Computed values

At the r²SCAN level, Fe2VAl (I4/mmm) (no spin) shows an energy of formation of -0.21 eV per atom. At the PBE level, AlBCu₂S₄ (Pmn2₁) shows an energy of formation of -0.56 eV per atom. According to r2SCAN+rVV10, ILaMn (P3̄m1) has an energy of formation of -0.77 eV per atom. According to PBE, Ir₂Mn (Pnma) has an energy of formation of -0.17 eV per atom. At the HSEsol level, Ag₂Cs₂Se₄Zr (C222) shows an energy of formation of -1.15 eV per atom. According to r²SCAN, AuLu₃N (Pm3̄m) has an energy of formation of -1.15 eV per atom. According to PBE, NiPW (P6̄2m) has an energy of formation of -0.36 eV per atom. According to r²SCAN, O₉PbW₃ (Amm2) has an energy of formation of -2.15 eV per atom. At the r2SCAN+rVV10 level, CuF₂MnO (C2/m) shows an energy of formation of -1.93 eV per atom. According to HSE06+D3, cubic ZnIn2S4 (Fd-3m) has an energy of formation of -0.81 eV per atom. At the r2SCAN+D4 level, Cl₃H₅Si₂ (P1̄) shows an energy of formation of -0.57 eV per atom. According to r²SCAN, K2NaLaSb2 (P-4m2) has an energy of formation of -0.86 eV per atom.